Calculated properties

- amorphous InGaZnO4 (cooled at 270 K/ps), O atom (bonded to 2 In, 1 Ga and 1 Zn; to 1 In, 1 Ga and 1 Zn without the defect; 3.80 Å from the defect) at interstitial H (charge -1; as H on metal; nearest metals Zn at 1.6 Å, Zn at 1.8 Å, In at 2.7 Å, Zn at 3.2 Å and Zn at 3.6 Å): LAK on r2SCAN geometries (remark: such values missed their lab check; a learned potential made the glass; the structure isn't a minimum in HSE06; usually not the lowest form at this charge) C_Q(¹⁷O) 3.01 MHz